Within HSE06 ΔSCF on r2SCAN+rVV10 geometries, a surface In atom (bonded to 5 O, and to O of the adsorbate; 1.1 Å below the adsorbate-free surface's top heavy atom) beside intact adsorbed MoO2Cl2 on pristine bixbyite-type In₂O₃(111) (coverage 0.56 per nm²) (remark: its lab check passed, but had no case like this; its calibration, in a metal, may not carry over; at best metastable, as a reacted form is lower) is found to have a core-level In 3d5/2 binding energy (from the vacuum level of the adsorbate-free surface, calibrated to one measured line) of 449.94 eV.